First-principles data

Ca3MgIn12 [P4/mmm], neutral Ca interstitial, 32-atom cell, from the pure elements by r2SCAN meta-GGA → ΔEf 0.2 eV
molybdenum ditelluride (MoTe2) [P-6m2, No. 187], two-dimensional crystal, layer count 1 by DFT-LDA → me* 0.52 m₀
rhombohedral lithium niobate [R3c, No. 161], vanadium incorporated on the Nb sublattice, sublattice concentration 1/8 by r2SCAN meta-GGA → computed max. energy gap near EF 3.263 eV, computed occupied-unoccupied gap 3.263 eV; vs measured: undoped LiNbO3 (trigonal, R3c): band gap = 4.2 eV (single crystal)
C3Ti5V2 [R-3m, No. 166], O incorporated on the C sublattice (site 1 of 2), sublattice concentration 1/12 by r2SCAN meta-GGA (remark: doubtful: the cells may differ in a second way, such as a distortion that only some of them made, so their differences needn't come from the stated change) → substitution energy -4.4 eV
Pt2S7Sn2Te [Cm, No. 8], neutral Te on the Sn site (next to 5 S and 1 Te), 24-atom cell, chemical potentials of the pure elements by HSE06 hybrid DFT (remark: doubtful: it includes the strain energy of another functional's geometry) → ΔEf 2.1 eV
Pt2S3Se, Te substituting for S (site 1 of 3) in a sheet, 16.7% Te by HLE17 (remark: doubtful) → electron affinity χ 5.5 eV
As2FePtZr2 [I-42d, No. 122] by HSE06 hybrid DFT → E_f -0.8 eV/atom
W3CrB4 [Imm2], (010) surface, 7.7 Å film by r2SCAN meta-GGA (remark: doubtful) → mean nearest-neighbour distance 2.031 Å, separation of the film's two opposite outermost atomic planes 6.326 Å, shortest interatomic distance 1.759 Å
Sn2CdPb2SeTe4 [Amm2] by DFT (PBEsol) → computed electronic band gap 0.0 eV
Ti3MoRh2 [P4/mmm], (110) surface, 6.6 Å film by DFT-LDA (remark: doubtful: it includes the strain energy of another functional's geometry) → surface energy γ 2.6 J m-2
chalcopyrite copper indium diselenide [I-42d, No. 122], W incorporated on the In sublattice, sublattice concentration 1/10 by r2SCAN+rVV10 → cell spin magnetic moment 1.074 Bohr magnetons, maximum atom-resolved spin moment 0.685 Bohr magnetons
BBaN3Sr2 [P4/mmm, No. 123] by r2SCAN meta-GGA → median photon energy of the optical transitions 5.685 eV
RuRhPtAl3 [Amm2], neutral Al vacancy (next to 6 Al, 2 Pt, 2 Rh and 4 Ru), 24-atom cell by HISS → density of states N(E) averaged over approximately EF ± 0.4 eV 0.151 states/eV per atom
TaNiGe [Pnma], (010) surface, 7.5 Å film by DFT-LDA → density of states N(E) averaged over approximately EF ± 0.2 eV 0.823 states/eV per atom
HITeZr [R3m, No. 160], two-dimensional crystal, N = 2 layers by HSE06+D3(BJ) (remark: doubtful) → electron affinity χ 2.5 eV
Mo4TaW2 [Cm, No. 8] by DFT (PBEsol) → mean atomic volume 16 Å³ per atom
Al3La2Pd4Si [P-4m2, No. 115], neutral Al on the La site, 30-atom supercell by HSE06 hybrid DFT → density of states N(E) averaged over approximately EF ± 0.4 eV 0.456 states/eV per atom
Ba3O9Ru2Zr [P6_3/mmc, No. 194] by DFT (PBEsol) → E_f -2.4 eV/atom
BaSi2 [P4332], Co substituting for Si, 1 in 32 by r2SCAN meta-GGA → unit cell dimension a 6.726 Å, doped-site bond distance d_avg, averaged over the 3 nearest neighbours 2.318 Å, lattice volume change on a per-atom basis -0.501 %
Au2Pt [I4/mmm, No. 139], neutral native Pt interstitial, 27-atom host supercell, Au-rich regime by DFT (PBEsol) (remark: doubtful) → ΔEf 6.6 eV
CsH3Na2 (010) surface [Immm, No. 71], 9.5 Å slab by mBEEF → E_vac − E_VBM 4.4 eV
V4MoIr5 [P4/mmm], (110) surface, 5.8 Å film by r2SCAN+SOC → density of states N(E) averaged over approximately EF ± 0.2 eV 1.109 states/eV per atom
Ba4InO, (001)-cut slab, thickness ≈ 9 Å, indices referred to the ordered cell by mBEEF → density of states N(E) averaged over approximately EF ± 0.2 eV 1.080 states/eV per atom
CSnV2 MAX phase by PET-MAD-S 1.6 (machine-learned potential) → mean atomic volume 13 Å³ per atom